First-principles data

compound  symmetry  case  theory  result
gamma-TaON  -  T = 300 K  DFT-r2SCAN  lattice thermal conductivity (a) 6.8 W/(m K); lattice thermal conductivity (b) 12 W/(m K); lattice thermal conductivity (c) 6.8 W/(m K)
NaGdMgWO6  P2_1  T = 600 K  DFT-r2SCAN  lattice thermal conductivity 2.2 W/(m K); isotopically pure lattice thermal conductivity 2.2 W/(m K); lattice thermal conductivity in 100 nm grains 1.9 W/(m K); lattice thermal diffusivity 0.67 mm²/s; isochoric heat capacity 3.32 MJ/(m³ K); heat capacity weighted anharmonic linewidth percent of frequency 5.6
BaCdPF  P4/nmm  at 300 K  DFT-r2SCAN  lattice thermal conductivity (a) 5.1 W/(m K); lattice thermal conductivity (b) 5.1 W/(m K); lattice thermal conductivity (c) 2.8 W/(m K)
ScSe2  C2/m  at 600 K  DFT-r2SCAN  lattice thermal conductivity 2.7 W/(m K); isotopically pure lattice thermal conductivity 2.8 W/(m K); lattice thermal conductivity in 100 nm grains 2.2 W/(m K); lattice thermal diffusivity 1.6 mm²/s; isochoric heat capacity 1.67 MJ/(m³ K); heat capacity weighted anharmonic linewidth percent of frequency 3.7
CaMgZnF6  P-31c  T = 300 K  DFT-r2SCAN  lattice thermal conductivity 5.4 W/(m K); isotopically pure lattice thermal conductivity 5.4 W/(m K); lattice thermal conductivity in 100 nm grains 4.1 W/(m K); lattice thermal diffusivity 2.0 mm²/s; isochoric heat capacity 2.77 MJ/(m³ K); heat capacity weighted anharmonic linewidth percent of frequency 2.3
MgHfIrAl  F-43m  T = 300 K  DFT-r2SCAN  lattice thermal conductivity 8.8 W/(m K); isotopically pure lattice thermal conductivity 8.9 W/(m K); lattice thermal conductivity in 100 nm grains 5.9 W/(m K); lattice thermal diffusivity 3.8 mm²/s; isochoric heat capacity 2.31 MJ/(m³ K); heat capacity weighted anharmonic linewidth percent of frequency 0.95
PdSe2  P2_1/c  T = 600 K  r²SCAN+rVV10  lattice thermal conductivity (a) 1.8 W/(m K); lattice thermal conductivity (b) 5.5 W/(m K); lattice thermal conductivity (c) 8.4 W/(m K)
MgP4  P21/c  at 300 K  DFT-r2SCAN  lattice thermal conductivity 7.7 W/(m K); isotopically pure lattice thermal conductivity 7.7 W/(m K); lattice thermal conductivity in 100 nm grains 4.8 W/(m K); lattice thermal diffusivity 4.4 mm²/s; isochoric heat capacity 1.76 MJ/(m³ K); heat capacity weighted anharmonic linewidth percent of frequency 1.1